LDA predicts that graphitic-like hexagonal GaN (planarity enforced) with all-Sc cation columns along c making up 41.7% of the cation sites (Ga₂₈Sc₂₀N₄₈ supercell, zero stress) (remark: not checked against measurements) has a total energy relative to the wurtzite structure of 124.1 meV per formula unit. HSE06 on r²SCAN+rVV10 geometries predicts that zinc blende AlN with Zn on 8.33% of the cation sites and Zr on 8.33% of the cation sites (stress-free, one quasi-random Al40Zn4Zr4N48 cell) (remark: not checked against measurements) has a total energy relative to the wurtzite structure of 45.8 meV per formula unit. r²SCAN+rVV10 gives zinc blende GaN with Sc on 4.17% of the cation sites (stress-free, one quasi-random Ga46Sc2N48 cell) (remark: not checked against measurements) a total energy relative to the wurtzite structure of 18.2 meV per formula unit. r2SCAN predicts that zb-AlN:Mg,Sn with Mg on 4.17% and Sn on 4.17% of cation sites (fully relaxed Al₄₄Mg₂Sn₂N₄₈ supercell, one special quasi-random structure) (remark: not checked against measurements) has a total energy relative to the wurtzite structure of 56.2 meV per formula unit. LDA gives rock salt Al0.75Sc0.25N with Zn on 2.08% of the cation sites and O on 2.08% of the anion sites (stress-free, one quasi-random Al35Sc12ZnN47O cell) (remark: the same calculation in r2SCAN+rVV10 missed its lab check) a total energy relative to the wurtzite structure of 64.3 meV per formula unit. r2SCAN predicts that zinc blende Al0.67Sc0.33N with Ca on 2.08% of the cation sites and Hf on 2.08% of the cation sites (stress-free, one quasi-random Al30Sc16HfCaN48 cell) (remark: not checked against measurements) has a total energy relative to the wurtzite structure of 120.8 meV per formula unit. PBEsol gives rock salt Al0.75Sc0.25N with compensating vacancies on 4.17% of the cation sites and compensating vacancies on 4.17% of the N sites (fully relaxed Al₃₄Sc₁₂N₄₆ supercell, one special quasi-random structure) (remark: the same calculation in r2SCAN+rVV10 missed its lab check) a total energy relative to the wurtzite structure of 23.8 meV per formula unit. LDA gives halite-structured Al₀.₇₅Sc₀.₂₅N with a cation-site Ca occupancy of 6.25% and compensating nitrogen vacancies making up 2.08% of the N sublattice (fully relaxed Al₃₃Sc₁₂Ca₃N₄₇ supercell, one special quasi-random structure) (remark: the same calculation in r2SCAN+rVV10 missed its lab check) a total energy relative to the wurtzite structure of 48.6 meV per formula unit. HSE06 on r²SCAN+rVV10 geometries predicts that ZB Al₀.₆₇Sc₀.₃₃N containing 12.5% gadolinium (cation basis) (fully relaxed Al₂₆Sc₁₆Gd₆N₄₈ supercell, one special quasi-random structure) (remark: not checked against measurements) has a total energy relative to the wurtzite structure of 144.5 meV per formula unit. r2SCAN predicts that h-BN-like bulk AlN (layers kept flat) with 8.33 cat.% La filling consecutive basal planes one at a time (Al₄₄La₄N₄₈ supercell, zero stress) (remark: not checked against measurements) has a total energy relative to the wurtzite structure of 315.1 meV per formula unit. r²SCAN+rVV10 predicts that zb-GaN:Li,Nb with Li on 8.33% and Nb on 8.33% of cation sites (fully relaxed Ga₄₀Li₄Nb₄N₄₈ supercell, one special quasi-random structure) (remark: not checked against measurements) has a total energy relative to the wurtzite structure of -19.9 meV per formula unit. PBEsol predicts that rock salt AlN with Mg on 16.7% of the cation sites and V on 8.33% of the cation sites (stress-free, one quasi-random Al36Mg8V4N48 cell) (remark: the same calculation in r2SCAN+rVV10 missed its lab check) has a total energy relative to the wurtzite structure of 119.0 meV per formula unit.